First-principles data

Q: What does r2SCAN meta-GGA give for RuO3 in P6322?
A: The density is 5.91 g/cm³, the energy above competing phases is 77 meV/atom, the cohesive energy is 4.51 eV/atom and the states at Fermi level is 0.33 per eV per atom.

Measurements on V4O7 (P-1) find a cohesive energy of 6.0567 eV per atom (triclinic, 0 K).
Q: What does r2SCAN meta-GGA give for tetravanadium heptoxide (V₄O₇) in P1̄, triclinic?
A: The density is 4.76 g/cm³, the energy above competing phases is -4 meV/atom and the cohesive energy is 6.17 eV/atom.

Measurements on TiSe2 (P-3m1) find a density of 5.26 g/cm³ (hexagonal) and a cohesive energy of 4.49 eV per atom (heats of formation).
Task: estimate the r2SCAN meta-GGA result for 1T-titanium diselenide.
Answer: density 4.93 g/cm³, energy above competing phases -46 meV/atom, cohesive energy 4.54 eV/atom and states at Fermi level 0.15 per eV per atom

Task: estimate the r2SCAN meta-GGA result for YPt2Sn in P63/mmc.
Answer: density 12.30 g/cm³, energy above competing phases -32 meV/atom, cohesive energy 5.75 eV/atom and states at Fermi level 0.44 per eV per atom

Task: estimate the r2SCAN meta-GGA result for CaWN3 in C2/m.
Answer: density 6.10 g/cm³, energy above competing phases 105 meV/atom and cohesive energy 5.68 eV/atom

Q: What does r2SCAN meta-GGA give for MgPtSn₂ in Cmcm, orthorhombic?
A: The density is 8.85 g/cm³, the energy above competing phases is 141 meV/atom, the cohesive energy is 3.86 eV/atom and the states at Fermi level is 0.30 per eV per atom.

Experiment gives Pb(SeO3)2 (monoclinic) a density of 5.461 g/cm³ (X-ray diffraction).
Task: estimate the r2SCAN+rVV10 result for Pb(SeO₃)₂ in P2₁/c, monoclinic.
Answer: density 5.44 g/cm³, energy above competing phases 100 meV/atom and cohesive energy 3.72 eV/atom

Experiment gives Ag2MoO4 (Fd-3m) a density of 6.18 g/cm³ (cubic, 298 K).
Task: estimate the r2SCAN meta-GGA result for beta-silver(I) molybdate.
Answer: density 6.21 g/cm³, energy above competing phases -25 meV/atom and cohesive energy 4.56 eV/atom

Q: What does r2SCAN meta-GGA give for AgZnGaS₃ in I4̄2d, tetragonal?
A: The density is 4.51 g/cm³, the energy above competing phases is 17 meV/atom and the cohesive energy is 3.39 eV/atom.

Q: What does r2SCAN meta-GGA give for Sc3Zr2N4 in C2/m?
A: The density is 5.26 g/cm³, the energy above competing phases is 58 meV/atom, the cohesive energy is 6.60 eV/atom and the states at Fermi level is 0.29 per eV per atom.

Task: estimate the r2SCAN meta-GGA result for Ta2WRu in Fm-3m.
Answer: density 16.56 g/cm³, energy above competing phases -17 meV/atom, cohesive energy 7.87 eV/atom and states at Fermi level 0.25 per eV per atom

Task: estimate the r2SCAN meta-GGA result for NaBiO2 in C2/c.
Answer: density 7.07 g/cm³, energy above competing phases -19 meV/atom and cohesive energy 3.74 eV/atom

Q: What does r2SCAN meta-GGA give for Pb2SnO4 in P42/mbc?
A: The density is 8.06 g/cm³, the energy above competing phases is -24 meV/atom and the cohesive energy is 4.43 eV/atom.

Q: What does rev-vdW-DF2 give for SrPa₂O₆ in P3̄m1, trigonal?
A: The density is 8.49 g/cm³ and the energy above competing phases is 26 meV/atom.

In the lab, CdSe (F-43m) shows a density of 5.67 g/cm³ (zincblende). In the lab, CdSe (P63mc) shows a cohesive energy of 108.8 kcal/mol (atomization energy per formula unit).
Task: estimate the r2SCAN meta-GGA result for sphalerite-type cadmium selenide.
Answer: density 5.52 g/cm³ and cohesive energy 2.57 eV/atom

Task: estimate the r2SCAN meta-GGA result for Ga₈Te in I4/mmm, tetragonal.
Answer: density 6.36 g/cm³, energy above competing phases 320 meV/atom, cohesive energy 2.55 eV/atom and states at Fermi level 0.44 per eV per atom

Experiment gives NaBiSe2 (NaCl type, disordered cations, Fm-3m) a density of 6.4 g/cm³ (powder, pycnometer).
Q: What does r2SCAN+rVV10 give for NaBiSe2 in R-3m?
A: The density is 6.13 g/cm³, the energy above competing phases is -77 meV/atom and the cohesive energy is 3.13 eV/atom.

Task: estimate the r2SCAN meta-GGA result for SrO₃ in Aea2, orthorhombic.
Answer: density 3.95 g/cm³, energy above competing phases 73 meV/atom and cohesive energy 4.06 eV/atom

Task: estimate the r2SCAN meta-GGA result for LiEuSn in P-6m2.
Answer: density 5.80 g/cm³, energy above competing phases -7 meV/atom, cohesive energy 2.99 eV/atom and states at Fermi level 0.93 per eV per atom

Task: estimate the r2SCAN meta-GGA result for SrCaYBiO₆ in P2₁, monoclinic.
Answer: density 6.05 g/cm³, energy above competing phases 3 meV/atom and cohesive energy 5.40 eV/atom

Q: What does r2SCAN meta-GGA give for Ti4Co7Si6 in Im-3m?
A: The density is 6.25 g/cm³, the energy above competing phases is 20 meV/atom, the cohesive energy is 5.35 eV/atom and the states at Fermi level is 0.59 per eV per atom.

Task: estimate the rev-vdW-DF2 result for BaIn in Cmcm.
Answer: density 5.32 g/cm³, energy above competing phases 51 meV/atom and states at Fermi level 0.72 per eV per atom

Q: What does r2SCAN meta-GGA give for Ag₂Au₃Zn₃ in P4mm, tetragonal?
A: The density is 12.97 g/cm³, the energy above competing phases is 30 meV/atom, the cohesive energy is 2.71 eV/atom and the states at Fermi level is 0.25 per eV per atom.

Task: estimate the r2SCAN+U result for CrHf₂O₆ in P1̄, triclinic.
Answer: density 8.78 g/cm³ and energy above competing phases 136 meV/atom